Sr2CN2Cl2 (C2/m) by PBEsol -> formation enthalpy -1.7 eV/atom
6H-SiC (P63mc, hexagonal) by PBE -> calculated widest DOS gap near the Fermi level EF 2.015 eV, calculated E_gap (HOMO-LUMO) 2.015 eV [experiment: band gap = 2.86 eV (6H, 298 K, indirect)]
ordered HfTa1.5Nb0.5C3 (Pm, monoclinic), oxygen incorporated on the carbon sublattice (site 2 of 6), 1 in every 12 substituted by PBEsol -> N(E) within ~0.4 eV of EF 0.262 states/eV per atom
ZrGeO4 (I41/a) by PBE -> calculated minimum vertical band gap 4.028 eV